Calculated properties

Within rev-vdW-DF2, the reaction RuO(OH)* + H* → RuO* + H2O* on Al/Ru-terminated RuAl(110) (remark: the saddle is only one stage's, and another may be higher; DFT didn't follow the whole path) is found to have a breaking Ru-O bond distance at the TS of 3.44 Å, a length of the forming O-H bond in the transition state of 1.30 Å, a magnitude of the imaginary vibrational wavenumber at the saddle point, slab kept rigid of 1207 cm^-1, a net charge on the adsorbate at the saddle point (Bader partitioning) of -1.79 e and a ZPE difference between transition state and initial state of -0.10 eV.